First-principles data

According to r2SCAN meta-GGA, Hf1 Se4 Zr1 (#12) (remark: doubtful: it includes the strain energy of another functional's geometry) has a ΔHf of -1.56 eV atom⁻¹. According to RPA@r²SCAN, H3OCl (R3m) has a ΔHf of -0.87 eV atom⁻¹. At the DFT (PBEsol) level, Ca2 Cu1 N2 (#139) shows a ΔHf of -0.65 eV atom⁻¹. According to HSE06 hybrid DFT, O2 V1 W1 (#166) has a ΔHf of -1.37 eV atom⁻¹. According to SevenNet-l3i5 (machine-learned potential), Bi1 F6 Hg1 Li1 (#143) has a ΔHf of -2.22 eV atom⁻¹. According to DFT-LDA, GeSi5 (Imm2) (remark: doubtful: it includes the strain energy of another functional's geometry) has a ΔHf of 0.01 eV atom⁻¹. According to LAK, CsLi2SeCl (I4mm) has a ΔHf of -1.73 eV atom⁻¹. According to r²SCAN+SOC, Au1 La1 Te1 (#129) (remark: doubtful: it includes the strain energy of another functional's geometry) has a ΔHf of -1.31 eV atom⁻¹. According to DFT-LDA, Cs1 H2 K1 Pd1 (#107) has a ΔHf of -0.30 eV atom⁻¹. At the optB86b-vdW level, Pt1 S6 Se2 Sn3 (#156) (remark: doubtful: it includes the strain energy of another functional's geometry) shows a ΔHf of -0.48 eV atom⁻¹. According to HSE06 hybrid DFT, Co1 Mn1 S2 (#115) (remark: doubtful: it includes the strain energy of another functional's geometry) has a ΔHf of 0.08 eV atom⁻¹. According to optPBE-vdW, Sr2Fe2MnCoSi4 (C222) (remark: doubtful: it includes the strain energy of another functional's geometry) has a ΔHf of -0.37 eV atom⁻¹. According to r2SCAN meta-GGA, Ir2 Nb3 Ta3 (#25) has a ΔHf of -0.51 eV atom⁻¹. At the r2SCAN meta-GGA level, Ga5 Mg2 Zn1 (#65) shows a ΔHf of -0.03 eV atom⁻¹. According to HSE06 hybrid DFT, Bi1 Cu1 Pb1 (#216) has a ΔHf of 0.07 eV atom⁻¹. At the GAM level, K3BiSe4 (Cmmm) (remark: doubtful: it relaxed to a cell whose proportions differ from the given one's by over 8%) shows a ΔHf of -0.55 eV atom⁻¹.